{"compound": "Sr3Ga3NbSi2O14", "space_group": "P321", "system": "at 300 K", "method": "DFT-r2SCAN", "cubic forces at classical thermal displacements percent of harmonic": 15, "four phonon percent of heat carrying phonons scattering": 15, "tunnelling percent of conductivity": 28}